First-principles data

Compound & Symmetry & System & Theory & Remark & Result \\
\hline
a shorted capacitor of polar (Pca21) Hf0.5Zr0.5O2 (001) between N-ended TiN(111) electrodes & - & 8 cation planes thick, ordered alloy, rock-salt TiN strained to fit the film, abrupt single-domain model, polarization counted from cubic fluorite, with 1/2 H added for each outermost cation at its top interface, polarized away from the top interface & LDA on r²SCAN+rVV10 geometries & not checked against measurements; an electrode reconstructed & internal electric field along the film normal (positive along the polarization) 12.5 MV/cm \\
α-cristobalite SiO2(101) with 4.9 single silanols per nm² & - & C atom (in C7H9O3Ru; bonded to 2 H and 2 C) of the adsorbed product of the step O-Ru(EtCp)* + O3 → O-Ru(EtCpO3)* (earlier: Ru(EtCp)(dmpd) binds at O-H and loses dmpd as Hdmpd; dmpd = 2,4-dimethylpentadienyl), coverage 0.61 per nm² & PBEsol ΔSCF on r²SCAN+rVV10 geometries & its lab check passed, but had no case like this; the product may have lower forms & C 1s BE (vs. E_vac of the adsorbate-free surface, one-point calibration to experiment) 290.35 eV \\
wurtzite AlN with Ca on 8.33% of the cation sites and Ti on 8.33% of the cation sites & - & (0001) film at 0% biaxial strain, one quasi-random Al40Ca4Ti4N48 cell, uniform polarization reversal through the layered hexagonal structure & LDA & the same calculation in r2SCAN+rVV10 missed its lab check; real films switch at far lower fields & forward-switching intrinsic Ec, from the steepest gradient of the energy–polarization path 29.9 MV/cm; backward-switching intrinsic Ec, from the steepest gradient of the energy–polarization path 28.7 MV/cm \\
β-PbF₂(111) slab & - & reaction Pb* + F* + Zn(C2H5)2(g) → Pb(C2H5)* + ZnF(C2H5)(g) at a top Pb atom (originally bonded to 7 F), cell area 1.35 nm² & r²SCAN+rVV10 & not checked against measurements; may include a rearrangement of the surface & reaction energy of the ligand's uptake 0.92 eV \\
4H-silicon carbide & - & (V_Si–Oᵢ) defect complex, h configuration on the Si sublattice, M(q = 0) = 0 μ_B, M(q = -1) = 1 μ_B & r2SCAN & the same atoms are lower as another defect; the spin is unsure; may be a broken-symmetry spin state & generalised configuration coordinate offset ΔQ between the 0 and -1 charge states 1.39 amu^½ Å; largest atomic displacement between the 0 and -1 charge states 0.29 Å \\
surface reaction HCl(a) → Cl(a) + H(a) over Si-terminated TaSi₂(10-12) precovered by Si at 5.9 per nm² & - & A = 1.53 nm² & harmonic transition-state theory on rev-vdW-DF2 & this method missed its lab check on clean surfaces' barriers; the search may have missed a lower arrangement of the layer & 200 °C forward rate constant, log10(k/s⁻¹) 11.0; 300 °C forward rate constant, log10(k/s⁻¹) 11.1; 400 °C forward rate constant, log10(k/s⁻¹) 11.1; log10(k_rev/s⁻¹) at 300 °C, per site at unit coverages 2.1; log10 of the reactive uptake coefficient per gas-surface collision at T = 300 °C -0.6 \\
missing O atom with N added, near the boundary of amorphous HfO₂ on amorphous SiO₂ & - & distance from interface 1 into the amorphous SiO₂: 1.5 Å & TASK & one site in one model; a metastable level in HSE06; the same calculation in HSE06 missed its lab check & E(+1/0) − EV, with EV of amorphous HfO₂ 1.22 eV; E(0/-1) − EV, with EV of amorphous HfO₂ 0.91 eV \\
the transition state in the aqueous cleavage of the W-O bond of WO2(OH)-OWO2OH (a cluster model of WO3) by acid hydrolysis with H3O⁺ & - & 1 further explicit water, etchant at 1 mol/L, hydrolysis; at this point: W-O breaks & B3LYP-D4/C-PCM & - & r(W–O_leaving) 2.656 Å; imaginary-mode frequency νi (magnitude) 42 cm^-1 \\
rutile SnO2 & P42/mnm & Mo on Sn's site, in its lowest form at each charge & HSE06 & the supercell may bias an open shell's anisotropy; not checked against measurements & lowest principal value of the force dipole tensor at defect charge q = +1, Fermi level at the top of the valence band (positive when it dilates the crystal) -7.4 eV; elastic dipole P_mid (intermediate eigenvalue, positive for outward expansion of the crystal), charge +1, EF = VBM -4.8 eV; largest elastic dipole eigenvalue at charge +1, Fermi energy at the valence-band maximum (positive if the lattice expands) -4.2 eV \\
amorphous W₄N with one added Zn atom & - & initial guess: largest voids, structure relaxed, mean across sites & PBEsol on r²SCAN geometries & the same calculation in r2SCAN missed its lab check; a learned potential made the glass; single hops understate the barrier to diffusion & lowest single-hop migration barrier 1.94 eV; E_sol at the TS of the minimum-barrier hop (vs. bulk Zn) 2.72 eV \\
amorphous In-Zn-O with In:Zn = 1:3 & - & O atom (bonded to 4 Zn; 2.62 Å from the defect) at interstitial H (charge -1; as H on metal; nearest metals Zn at 1.6 Å, Zn at 1.7 Å, Zn at 2.0 Å, Zn at 2.6 Å and Zn at 3.4 Å) & LAK on r²SCAN geometries & such values missed their lab check; a learned potential made the glass; usually not the lowest form at this charge; the sign means little, as η is near 1 & C_Q(¹⁷O) -2.09 MHz \\
gas-phase protolysis Ir(acac)(CO)2 + (CH3)2NNH2 → Ir(CH3N(CH3)NH)(CO)2 + Hacac & - & Hacac: acetylacetone (enol), acac: acetylacetonate & r²SCAN-D4//ωB97X-D3(BJ) & the same calculation in ωB97M-V missed its lab check on activation energies; the saddle lies below the separated products & activation enthalpy at 298 K relative to the separated reactants on the singlet surface 52.6 kJ/mol \\